{"compound": "monoclinic Sr₃Co₂WO₉", "space_group": "No. 12", "method": "r2SCAN+U", "hole effective mass perpendicular to the bc plane [m₀]": 0.51, "c-axis hole mass m_h,c [m₀]": 3.5, "effective hole mass parallel to b [m₀]": 5.9}
{"compound": "hexagonal ordered Cs₂KSb₀.₅As₀.₅", "space_group": "No. 187", "method": "r2SCAN+rVV10", "m_h* (ab plane) [m₀]": 2.3, "c-axis hole mass m_h,c [m₀]": 2.2}
{"compound": "rhombohedral KCN", "space_group": "No. 160", "method": "r²SCAN", "m_h* (ab plane) [m₀]": 8.3, "c-axis hole mass m_h,c [m₀]": 1.5}
{"compound": "rhombohedral ScCrS₃", "space_group": "No. 148", "method": "r²SCAN", "m_h* (ab plane) [m₀]": 1.4, "c-axis hole mass m_h,c [m₀]": 1.3}
{"compound": "Mg(NO3)2", "space_group": "Pca21", "method": "r²SCAN", "c-axis hole mass m_h,c [m₀]": 41, "a-axis hole mass m_h,a [m₀]": 46}
{"compound": "triclinic BiInTa₂O₈", "space_group": "No. 2", "method": "r²SCAN", "m*_h (15° off [11̄1]) [m₀]": 4.1, "m*_h (19° off [101̄]) [m₀]": 5.1, "m*_h (25° off [111]) [m₀]": 20}
{"compound": "orthorhombic BaPmAgTe₃", "space_group": "No. 63", "method": "r2SCAN+rVV10", "a-axis hole mass m_h,a [m₀]": 0.35, "c-axis hole mass m_h,c [m₀]": 0.52, "effective hole mass parallel to b [m₀]": 0.76}
{"compound": "Mg7NiSi4O16", "space_group": "P-1", "method": "r2SCAN+U", "m*_h (4° off [110]) [m₀]": 2.4, "m*_h (19° off [11̄0]) [m₀]": 26}
{"compound": "orthorhombic LiAcTh₂N₄", "space_group": "No. 63", "method": "r²SCAN", "a-axis hole mass m_h,a [m₀]": 0.60, "effective hole mass parallel to b [m₀]": 0.77, "c-axis hole mass m_h,c [m₀]": 1.9}
{"compound": "tetragonal BaMn₂Sb₂", "space_group": "No. 139", "method": "r2SCAN+rVV10", "m_h* (ab plane) [m₀]": 2.0, "c-axis hole mass m_h,c [m₀]": 0.37}
{"compound": "Ac3NpP2N8", "space_group": "P-3m1", "method": "r²SCAN", "m_h* (ab plane) [m₀]": 0.54}
{"compound": "hexagonal HoZn₃P₃", "space_group": "No. 194", "method": "r²SCAN", "m_h* (ab plane) [m₀]": 0.36, "c-axis hole mass m_h,c [m₀]": 0.76}
{"compound": "monoclinic Ag₅In₂F₁₂", "space_group": "No. 12", "method": "r²SCAN", "hole eff. mass (3° from bc-plane normal) [m₀]": 2.5, "hole effective mass at 3° from the c axis [m₀]": 49}
{"compound": "monoclinic K₂HfCl₆", "space_group": "No. 14", "method": "r2SCAN+rVV10", "hole effective mass at 11° from the c* axis [m₀]": 3.5, "hole effective mass at 11° from the a axis [m₀]": 6.1, "effective hole mass parallel to b [m₀]": 6.2}
{"compound": "triclinic K₂Cr₂O₇", "space_group": "No. 2", "method": "r²SCAN", "hole eff. mass (2° from bc-plane normal) [m₀]": 16}
{"compound": "BaFe2I8", "space_group": "C2/m", "method": "r2SCAN+U+rVV10", "effective hole mass parallel to b [m₀]": 0.98, "hole effective mass at 4° from the c axis [m₀]": 3.2, "hole eff. mass (4° from bc-plane normal) [m₀]": 5.8}